Simulation summary

MACE-MPA-0 (machine-learned potential) gives a neutral silicon antisite on the nickel site ($\mathrm{Si_{Ni}}$) in NiP$_4$Si$_3$ [#42] (+0.75% biaxial (110) strain, 32-atom supercell, elemental reference states) a formation energy of 3.2 eV.
GGA-PBE gives a neutral germanium monovacancy ($\mathrm{V_{Ge}}$) (site 1 of 2) in ordered Si$_{0.25}$Ge$_{0.75}$O$_2$ [#71] (36-atom host supercell, chemical potentials taken from the elemental phases) a formation energy of 10.5 eV.